DFT results

Mo<sub>4</sub>IrPt<sub>3</sub> in Pmm2 (-1.5% isotropic strain within the (001) plane) was studied in LDA, where its maximum first-shell Mo–neighbour separation r<sub>max</sub> equals 2.821 Å and its (001) out-of-plane strain equals 1.066 %.
WMo3O12 in Pm (+0.75% uniaxial strain along [100]) was studied in rVV10, where its maximum first-shell Mo–neighbour separation r<sub>max</sub> equals 2.196 Å and its mean strain normal to the load axis equals -0.229 %.